Simulation summary

According to r2SCAN+rVV10, Cs2AgAlSb2 (space group Ibam) has a V_zz(Al) of -0.57 ×10²¹ V/m², an asymmetry parameter of the electric field gradient at Al of 0.47, an absolute value of the nuclear quadrupole coupling constant of aluminum of 2.01 MHz, a position of the highest-frequency peak in the aluminum NQR spectrum of 0.580 MHz, a V_zz(Sb) of -4.09 ×10²¹ V/m² and an asymmetry parameter of the electric field gradient at Sb of 0.94.
At the r2SCAN+U level, MoGa2MnO6 (space group C2/c, #15) shows an absolute value of the nuclear quadrupole coupling constant of gallium of 17.4 MHz, a position of the highest-frequency peak in the gallium NQR spectrum of 9.17 MHz, a V_zz(Mo) of 15.0 ×10²¹ V/m², an asymmetry parameter of the electric field gradient at Mo of 0.31, an absolute value of the nuclear quadrupole coupling constant of molybdenum of 7.97 MHz and a position of the highest-frequency peak in the molybdenum NQR spectrum of 2.35 MHz.